DFT results

[r2SCAN+rVV10] ZrK2GeS5 (Cmc21): effective electron mass in the a direction = 0.19 m_0, electron effective mass along c = 0.83 m_0, electron effective mass me* along the b direction = 3.3 m_0